First-principles data

| Compound | Symmetry | System | Method | Result |
|---|---|---|---|---|
| SiC | P3m1 | - | DFT-PBE | cell parameter a 3.095 Å; c lattice constant 12.66 Å |
| Sr2HfO4 | Pbam | Ca substituting for Sr, 1 in 8 | DFT-PBE | cell parameter a 6.045 Å; lattice parameter b 10.30 Å; c lattice constant 3.359 Å; avg. dopant–NN distance (7 neighbors) 2.529 Å; relative change in mean atomic volume -1.355 % |